{"compound": "In4PAs3", "space_group": "Pmn21", "system": "(110) surface, 8.3 Å film", "method": "GGA-PBEsol", "surface energy per unit area [J/m²]": 0.7}